DFT results

monoclinic PtHfLi₄O₆ in C2 was studied in r²SCAN, where its me* equals 2.19 m0.